Within B2GP-PLYP-D3(BJ)//ωB97X-D3(BJ), the gas-phase dissociative ionization e⁻ + IrCp(NCMe) → IrCp + MeCN⁺ + 2 e⁻ (NCMe: acetonitrile) (remark: not checked against measurements) is found to have a thermochemical reaction threshold ΔE(0 K) of 15.32 eV. polar o-ZrO2 with 6.25% of the cations replaced by Sr and 3.12% of the O sites left vacant as compensation (film orientation (001), biaxial strain +2%, one Zr30Sr2O62 SQS, switching path: uniform, via Pbcm, oxygen through the cation planes) was studied in DFT (PBEsol) (remark: not checked against measurements), where its transition-state energy for polarization switching, relative to the initial polar state equals 125.8 meV per formula unit, its energy offset of the reversed-polarization state from the starting state, without dopant migration equals 0.1 meV per formula unit and its half of the polarisation reversal 2P_s along the c-axis equals 65.4 μC cm⁻². The calcium-lithium pair (Ca_{Ga}–Li_{Ga}) in α-GaN (charge -2, spin 1/2, about Cs symmetry, nucleus: Ca with 5 N at 2.19 to 2.93 Å, part of the defect, 2.19 Å from the atom with the most spin) was studied in hybrid DFT (HSE06) (remark: the isotropic part lacks core polarization), where its a_iso for calcium-43 equals -25.4 MHz and its anisotropic ⁴³Ca hyperfine constant b (A∥ = a + 2b) equals -6.80 MHz. Within rev-vdW-DF2, TiCpCl3 adsorbed on Al-terminated Al3Ti(110) precovered with 17.1 Al per nm² (1.4 nm² cell) is found to have an adsorbate net charge from Bader charge analysis of -0.86 e, a change in work function due to adsorption of -0.56 eV and a highest harmonic vibrational frequency of the adsorbate of 3161 cm⁻¹.